* rhombohedral AgIn4SbSe8 in R3m: r²SCAN+rVV10 average Ag vibrational frequency ω_av 81 cm^-1, average In vibrational frequency ω_av 107 cm^-1, average Sb vibrational frequency ω_av 110 cm^-1, average Se vibrational frequency ω_av 136 cm^-1
* orthorhombic Rb2CuCl3 in Pnma: r²SCAN+rVV10 average Rb vibrational frequency ω_av 80 cm^-1, average Cu vibrational frequency ω_av 91 cm^-1, average Cl vibrational frequency ω_av 150 cm^-1
* tetragonal CuScOS in P4/nmm: DFT (r2SCAN) average Cu vibrational frequency ω_av 106 cm^-1, average Sc vibrational frequency ω_av 240 cm^-1, average O vibrational frequency ω_av 462 cm^-1, average S vibrational frequency ω_av 221 cm^-1
* orthorhombic Li3AlF6 in Pna2_1: DFT (r2SCAN) average Li vibrational frequency ω_av 369 cm^-1, average Al vibrational frequency ω_av 463 cm^-1, average F vibrational frequency ω_av 321 cm^-1
* In2SiSeS2 in P-1: r²SCAN+rVV10 average In vibrational frequency ω_av 54 cm^-1, average Si vibrational frequency ω_av 376 cm^-1, average Se vibrational frequency ω_av 116 cm^-1, average S vibrational frequency ω_av 235 cm^-1
* chalcopyrite AgGaSe2: r²SCAN+rVV10 average Ag vibrational frequency ω_av 75 cm^-1, average Ga vibrational frequency ω_av 175 cm^-1, average Se vibrational frequency ω_av 156 cm^-1
* orthorhombic NiPtO4 in Cmmm: r²SCAN+U average Ni vibrational frequency ω_av 253 cm^-1, average Pt vibrational frequency ω_av 208 cm^-1, average O vibrational frequency ω_av 486 cm^-1
* orthorhombic MgMn2O4 in Imma: r²SCAN+U average Mg vibrational frequency ω_av 352 cm^-1, average Mn vibrational frequency ω_av 273 cm^-1, average O vibrational frequency ω_av 458 cm^-1
* tetragonal ThPd2Si2 in I4/mmm: DFT (r2SCAN) average Th vibrational frequency ω_av 91 cm^-1, average Pd vibrational frequency ω_av 114 cm^-1, average Si vibrational frequency ω_av 289 cm^-1
* tetragonal SmCrO4 in I4_122: r²SCAN+U average Sm vibrational frequency ω_av 137 cm^-1, average Cr vibrational frequency ω_av 402 cm^-1, average O vibrational frequency ω_av 418 cm^-1
* tetragonal La2InO2 in I4/mmm: DFT (r2SCAN) average La vibrational frequency ω_av 130 cm^-1, average In vibrational frequency ω_av 58 cm^-1, average O vibrational frequency ω_av 353 cm^-1
* orthorhombic SnBr2 in Pnma: r²SCAN+rVV10 average Sn vibrational frequency ω_av 79 cm^-1, average Br vibrational frequency ω_av 93 cm^-1
* 1T-HfTe2: r²SCAN+rVV10 average Hf vibrational frequency ω_av 93 cm^-1, average Te vibrational frequency ω_av 111 cm^-1
* MnP-type RhSi: DFT (r2SCAN) average Rh vibrational frequency ω_av 175 cm^-1, average Si vibrational frequency ω_av 325 cm^-1
* monoclinic Ba4TeSeI2 in P2/m: r²SCAN+rVV10 average Ba vibrational frequency ω_av 80 cm^-1, average Te vibrational frequency ω_av 96 cm^-1, average Se vibrational frequency ω_av 112 cm^-1, average I vibrational frequency ω_av 75 cm^-1
* rhombohedral GdScO3 in R-3: DFT (r2SCAN) average Gd vibrational frequency ω_av 136 cm^-1, average Sc vibrational frequency ω_av 282 cm^-1, average O vibrational frequency ω_av 395 cm^-1
* orthorhombic Ba2CdS3 in Pnma: r²SCAN+rVV10 average Ba vibrational frequency ω_av 88 cm^-1, average Cd vibrational frequency ω_av 108 cm^-1, average S vibrational frequency ω_av 203 cm^-1
* tetragonal BaInGeF in P4/nmm: r²SCAN+rVV10 average Ba vibrational frequency ω_av 92 cm^-1, average In vibrational frequency ω_av 107 cm^-1, average Ge vibrational frequency ω_av 132 cm^-1, average F vibrational frequency ω_av 218 cm^-1
* monoclinic MoAl3 in C2/m: DFT (r2SCAN) average Mo vibrational frequency ω_av 204 cm^-1, average Al vibrational frequency ω_av 293 cm^-1
* EuCoOS in P63mc: DFT (r2SCAN) average Eu vibrational frequency ω_av 107 cm^-1, average Co vibrational frequency ω_av 178 cm^-1, average O vibrational frequency ω_av 384 cm^-1, average S vibrational frequency ω_av 248 cm^-1
* monoclinic CuAuF5 in C2/c: r²SCAN+rVV10 average Cu vibrational frequency ω_av 204 cm^-1, average Au vibrational frequency ω_av 141 cm^-1, average F vibrational frequency ω_av 324 cm^-1
* CaSO4·2H2O gypsum: r²SCAN+rVV10 average Ca vibrational frequency ω_av 217 cm^-1, average H vibrational frequency ω_av 1671 cm^-1, average S vibrational frequency ω_av 688 cm^-1, average O vibrational frequency ω_av 462 cm^-1
* pyrite-type IrO2: DFT (r2SCAN) arithmetic mean of the phonon frequencies 434 cm^-1, Debye temperature from the first moment of the phonon density of states 832 K, widest phononic band gap 110 cm^-1, vibrational energy at 0 K 80.7 meV/atom, specific heat c_v at 298 K 0.230 J/(g K)
* GaTaO4 in Pnc2: DFT (r2SCAN) average Ga vibrational frequency ω_av 220 cm^-1, average Ta vibrational frequency ω_av 182 cm^-1, average O vibrational frequency ω_av 476 cm^-1
* tetragonal SrV4O9 in P4/n: r²SCAN+U average Sr vibrational frequency ω_av 141 cm^-1, average V vibrational frequency ω_av 359 cm^-1, average O vibrational frequency ω_av 445 cm^-1
* Ca2Al2Se5 in P-3m1: r²SCAN+rVV10 average Ca vibrational frequency ω_av 199 cm^-1, average Al vibrational frequency ω_av 289 cm^-1, average Se vibrational frequency ω_av 137 cm^-1
* monoclinic Ba3Zr2MoO9 in C2/m: r²SCAN+U average Ba vibrational frequency ω_av 100 cm^-1, average Zr vibrational frequency ω_av 234 cm^-1, average Mo vibrational frequency ω_av 247 cm^-1, average O vibrational frequency ω_av 371 cm^-1
* trigonal Ba3SeS2 in P-3m1: r²SCAN+rVV10 average Ba vibrational frequency ω_av 89 cm^-1, average Se vibrational frequency ω_av 113 cm^-1, average S vibrational frequency ω_av 174 cm^-1
* CoCrS2 in P-4m2: r²SCAN+rVV10 average Co vibrational frequency ω_av 188 cm^-1, average Cr vibrational frequency ω_av 240 cm^-1, average S vibrational frequency ω_av 263 cm^-1
* orthorhombic CsTmCdTe3 in Cmcm: r²SCAN+rVV10 average Cs vibrational frequency ω_av 53 cm^-1, average Tm vibrational frequency ω_av 85 cm^-1, average Cd vibrational frequency ω_av 102 cm^-1, average Te vibrational frequency ω_av 98 cm^-1
* RbMgScCl6 in P-31c: r²SCAN+rVV10 average Rb vibrational frequency ω_av 71 cm^-1, average Mg vibrational frequency ω_av 239 cm^-1, average Sc vibrational frequency ω_av 231 cm^-1, average Cl vibrational frequency ω_av 162 cm^-1
* Na3BO3 in P21/c: DFT (r2SCAN) average Na vibrational frequency ω_av 210 cm^-1, average B vibrational frequency ω_av 888 cm^-1, average O vibrational frequency ω_av 442 cm^-1